Calculated properties

W2MoO9 (Cmmm) / MS2 (remark: doubtful: it includes the strain energy of another functional's geometry) / formation energy -2.1 eV/atom